{"formula": "Nb4VMn5", "sg": "P4/mmm", "xc": "HISS", "calculated E_gap [eV]": 0.00}
{"formula": "monoclinic ordered Cd0.8Hg0.2S0.4Te0.4Se0.2", "sg": "Cm", "xc": "DFT-PBEsol", "remark": "doubtful: the gap is so narrow that the bands may be crossed or inverted", "calculated E_gap [eV]": 0.14}
{"formula": "orthorhombic ordered In0.2Ga0.8P0.6As0.4", "sg": "Imm2", "xc": "hybrid DFT (HSE06)", "calculated E_gap [eV]": 1.87}
{"formula": "tetragonal ThNI (thorium nitride iodide)", "sg": "P4/nmm", "case": "sheet, 2 monolayers", "xc": "HSE06+D3(BJ)", "calculated E_gap [eV]": 3.82}